{"formula": "Ti5V3C2N2", "sg": "Cm", "case": "Si substituting for C (next to 3 Ti and 3 V), 1 in 4", "xc": "r2SCAN", "lattice constant a [Å]": 7.060, "lattice constant b [Å]": 6.925, "lattice constant c [Å]": 6.121, "mean distance from the doped site to its 6 nearest neighbours [Å]": 2.314, "change in volume per atom [%]": 4.612}
{"formula": "Ta2WAlC2", "sg": "P3m1, #156", "case": "hafnium-on-tantalum substitution (site 3 of 4), 1 of 16 replaced", "xc": "r2SCAN", "lattice constant a [Å]": 3.081, "lattice constant c [Å]": 19.00, "mean distance from the doped site to its 3 nearest neighbours [Å]": 2.228, "change in volume per atom [%]": 0.503}
{"formula": "alpha-lead dioxide", "case": "lutetium-on-lead substitution, 1 of 16 replaced", "xc": "PBEsol", "lattice constant a [Å]": 5.087, "lattice constant b [Å]": 5.913, "lattice constant c [Å]": 5.466, "mean distance from the doped site to its 6 nearest neighbours [Å]": 2.209, "change in volume per atom [%]": -0.125}
{"formula": "In6GaP7", "sg": "P1, #1", "case": "sulfur-on-phosphorus substitution (site 2 of 4), 1 of 14 replaced", "xc": "r2SCAN", "lattice constant a [Å]": 5.872, "lattice constant b [Å]": 7.202, "lattice constant c [Å]": 9.292, "mean distance from the doped site to its 4 nearest neighbours [Å]": 2.609, "change in volume per atom [%]": 1.331}
{"formula": "cubic Laves phase TiCo2", "case": "cerium-on-titanium substitution, 1 of 8 replaced", "xc": "r2SCAN", "lattice constant a [Å]": 6.646, "mean distance from the doped site to its 16 nearest neighbours [Å]": 2.877, "change in volume per atom [%]": 3.123}
{"formula": "NdCoSi3", "sg": "I4mm, #107", "xc": "PBEsol", "lattice constant a [Å]": 4.043, "lattice constant c [Å]": 9.541, "density [g/cm³]": 6.121, "mean distance to the nearest neighbour [Å]": 2.372, "shortest distance between two atoms [Å]": 2.217}
{"formula": "TaNbW2C3", "sg": "R3m, #160", "xc": "r2SCAN", "lattice constant a [Å]": 3.081, "lattice constant c [Å]": 30.13}
{"formula": "AuIn3SnSb", "sg": "Pmm2", "xc": "r2SCAN", "lattice constant a [Å]": 4.704, "lattice constant b [Å]": 4.781}
{"formula": "Ti5Pt3Ni2Ge5", "sg": "C2, #5", "case": "phosphorus-on-germanium substitution (site 1 of 3), 1 of 10 replaced", "xc": "r2SCAN", "lattice constant a [Å]": 12.97, "lattice constant b [Å]": 5.807, "lattice constant c [Å]": 9.164, "mean distance from the doped site to its 10 nearest neighbours [Å]": 2.721, "change in volume per atom [%]": -0.631}
{"formula": "MnAl6", "sg": "Cmcm, #63", "case": "palladium-on-manganese substitution, 1 of 6 replaced", "xc": "r2SCAN", "lattice constant a [Å]": 7.467, "lattice constant b [Å]": 6.441, "lattice constant c [Å]": 8.781, "mean distance from the doped site to its 10 nearest neighbours [Å]": 2.620, "change in volume per atom [%]": 0.924}
{"formula": "Zr2NiGe2", "sg": "C2/m, #12", "case": "cobalt-on-nickel substitution, 1 of 6 replaced", "xc": "r2SCAN", "lattice constant a [Å]": 9.882, "lattice constant b [Å]": 3.959, "lattice constant c [Å]": 9.705, "mean distance from the doped site to its 4 nearest neighbours [Å]": 2.371, "change in volume per atom [%]": -0.080}
{"formula": "CdZn3S2Te2", "sg": "P3m1", "case": "Se substituting for Te (site 1 of 2), 1 in 8", "xc": "r2SCAN", "lattice constant a [Å]": 4.142, "lattice constant c [Å]": 13.51, "mean distance from the doped site to its 4 nearest neighbours [Å]": 2.471, "change in volume per atom [%]": -1.451}
{"formula": "Ba2CaS3", "sg": "Immm, #71", "xc": "HSE06", "lattice constant a [Å]": 4.338, "lattice constant b [Å]": 6.237, "lattice constant c [Å]": 13.15, "density [g/cm³]": 3.837, "mean distance to the nearest neighbour [Å]": 3.014, "shortest distance between two atoms [Å]": 2.937}
{"formula": "Co2AuSi4", "sg": "R-3m", "case": "As substituting for Si (10-fold site), 1 in 16", "xc": "r2SCAN", "lattice constant a [Å]": 3.691, "lattice constant c [Å]": 24.70, "mean distance from the doped site to its 10 nearest neighbours [Å]": 2.542, "change in volume per atom [%]": 0.754}
{"formula": "ordered Mg0.25Cd0.75Te", "sg": "Amm2, #38", "xc": "r2SCAN", "lattice constant a [Å]": 4.626, "lattice constant b [Å]": 9.243, "lattice constant c [Å]": 13.05}
{"formula": "NbNi9Si2", "sg": "P4/mmm, #123", "case": "palladium-on-nickel substitution (site 1 of 4), 1 of 36 replaced", "xc": "r2SCAN", "lattice constant a [Å]": 3.564, "lattice constant c [Å]": 10.46, "mean distance from the doped site to its 12 nearest neighbours [Å]": 2.592, "change in volume per atom [%]": 0.987}